DFT results

| Compound | Symmetry | System | Theory | Remark | Result |
|---|---|---|---|---|---|
| Cr3Ge(2 1 1) | Pm-3n, #223 | Cr termination above CrGe | r2SCAN | - | site-projected magnetic moment of the outermost Cr atoms 3.33 μ_B |
| AlInN2 | Pna21, #33 | - | r2SCAN | - | shortest Al–N distance 1.88 Å; shortest In–N distance 2.15 Å |
| bixbyite In2O3 | Ia-3 | vacancy of O next to a vacancy of O | PBE0 | - | binding energy (positive = bound) for v_O•• + v_O•• → (v_O–v_O)•••• -1.18 eV; binding energy (positive = bound) for v_O• + v_O• → (v_O–v_O)•• 0.85 eV |
| Pb2ZrTiO6 (PZT 50/50) | R3m, #160 | Ni_i, growth conditions most conducive to defect formation | r2SCAN with HSE06 band edges | further charges may be stable | formation energy at the VBM for charge state +4 -4.51 eV; formation energy at the VBM for charge state +3 -4.02 eV; formation energy at the VBM for charge state +2 -2.89 eV; formation energy at the VBM for charge state +1 -0.74 eV; formation energy at the VBM for charge state 0 2.41 eV |
| Sn5BF13 | P21/c, #14 | H_i | HSE06 | - | (+/-) CTL above the VBM 2.88 eV; (+/-) CTL below the CBM 2.04 eV |
| TeSe | P1 | self-trapped electron | r2SCAN+rVV10 | no self-trapped carrier was found | energy gain of the trapped state over the delocalized state 0.00 eV |
| alpha-calcium fluoride | - | S_F | r2SCAN with HSE06 band edges | further charges may be stable | (0/-) CTL above the VBM 4.83 eV; (0/-) CTL below the CBM 4.62 eV |
| CuLiO | I4/mmm, #139 | N_O | HSE06 | - | (0/-) CTL above the VBM 1.00 eV; (0/-) CTL below the CBM 1.29 eV |
| Ga8SbAs7 | F-43m, #216 | Sb_Ga, Wyck. 16e, frac. coords [0.62, 0.62, 0.62] | HSE06 | further charges may be stable | FWHM at room temperature of the luminescence from hole capture by a centre of charge +1 0.24 eV |
| IrPt3Si4 | Pm | (100) surface, ending in half a plane of Pt over Si | r2SCAN | - | electron work function 4.92 eV |
| PbSb2Po4 | R-3m | - | r2SCAN+rVV10 | - | electron affinity of an isolated layer 4.29 eV; overall nucleus-to-nucleus thickness of the 2D sheet 11.54 Å; layer strain upon isolation from the bulk -1.0 %; repeat distance per layer in the bulk 14.09 Å; distance of closest approach between atoms of different layers 3.70 Å |
| K3Mn2O8 | R-3m | - | r2SCAN | - | formation energy from the elements -1.73 eV per atom |
| CsTiF4 | P4/nmm | (001) surface, ending in half a plane of Cs over Cs | r2SCAN+U | - | surface formation energy 0.33 J/m² |
| monoclinic hafnia | - | F_O-In_Hf pair | r2SCAN | - | (0/2-) CTL above the VBM 4.46 eV |
| MnP-type palladium monosilicide | Pnma, #62 | Pd–Si antisite pair, charge: 0 | r2SCAN | - | antisite pair formation energy (nearby sites) 1.82 eV |
| CuMg2(0 1 0) | Fddd, #70 | Mg termination above Mg2Cu2 | r2SCAN | - | surface formation energy 1.11 J/m² |
| PdSe2O5 | C2/c | (100) surface, ending in Se over 2 O, from the bulk band edges | HSE06 | - | IP 6.45 eV |
| NiNb4P(1 0 1) | P4/mcc, #124 | 2 Nb termination above NiP | r2SCAN | - | electron work function 4.06 eV |
| ErMoO4Cl | C2/m | Er vacancy | r2SCAN with HSE06 band edges | further charges may be stable; 4f levels left out | (+/-) CTL above the VBM 0.54 eV; (+/-) CTL below the CBM 3.22 eV; (-/2-) CTL above the VBM 1.83 eV; (-/2-) CTL below the CBM 1.92 eV; (2-/3-) CTL above the VBM 2.25 eV; (2-/3-) CTL below the CBM 1.51 eV |
| W2SeS3 | P-6m2 | - | r2SCAN+rVV10 | - | shortest W–S distance 2.41 Å; shortest W–Se distance 2.51 Å |
| Mg2Si2AsP3 | C2, #5 | vanadium replacing Mg | r2SCAN with HSE06 band edges | - | (+/0) CTL above the VBM 0.98 eV; (+/0) CTL below the CBM 0.96 eV |
| Ca(SCN)2 (calcium thiocyanate) | C2/c, #15 | Si_N | HSE06 | - | (0/-) CTL above the VBM 2.64 eV; (0/-) CTL below the CBM 1.96 eV |
| BeSeO3·H2O | P212121 | interstitial Li | HSE06 | further charges may be stable | (+/0) CTL above the VBM 3.88 eV; (+/0) CTL below the CBM 2.70 eV |
| ZrS2 (zirconium disulfide) | R-3m, #166 | P_S, 6c lattice site at (0, 0, 0.38) in reduced coordinates | DD-RSH-CAM | further charges may be stable | (+/-) CTL above the VBM 0.77 eV; (+/-) CTL below the CBM 1.05 eV |
| CuGd3SiS7(10-10) | P63, #173 | S termination above S and Gd | r2SCAN | - | surface formation energy 0.67 J/m² |
| MgTi2O10P2(0 0 1) | P21/c, #14 | Ti termination above 2 O, from the bulk band edges | r2SCAN | - | E_vac − E_CBM 3.47 eV |
| BiSbTe3 | R3m | neutral Sb vacancy, Sb-rich | r2SCAN+rVV10 | - | formation energy before geometry optimization 1.72 eV |
| ZrI2 | Pmn21 | - | r2SCAN+rVV10 | - | energy of exfoliation 15.5 meV Å⁻²; energy of exfoliation 66 meV/atom; monolayer ionization potential 4.33 eV |
| TaON (tantalum oxynitride) | C2/m, #12 | F_O, site multiplicity 4, Wyckoff letter i, coordinates 0.14, 0, 0.51 | r2SCAN with HSE06 band edges | further charges may be stable | (+/0) CTL above the VBM 3.36 eV; (+/0) CTL below the CBM 0.01 eV |
| In2Cu2Te3S | C2, #5 | F_S | r2SCAN+rVV10 with HSE06 band edges | further charges may be stable | (+/-) CTL above the VBM 0.51 eV; (+/-) CTL below the CBM 0.48 eV |
| RbZn2BO3Cl2 | R32, #155 | v_Zn | r2SCAN with HSE06 band edges | - | E_ZPL (electron capture, initial charge -1) 2.85 eV; Franck–Condon relaxation energy on electron trapping by the -1 charge state 1.81 eV; mean phonon energy E_ph for capture of an electron by the -1 charge state 51 meV; classical barrier for nonradiative electron capture in the -1 charge state 0.15 eV; photoluminescence peak energy for radiative recombination of a conduction-band electron with the defect in charge state -1 1.04 eV; emission FWHM at room temperature for electron capture in charge state -1 0.82 eV |
| Fe10O11(0 1 0) | P-1, #2 | a half layer of O termination above Fe and O | r2SCAN+U | - | O surface-atom displacement along the outward normal, referenced to the slab center -0.19 Å |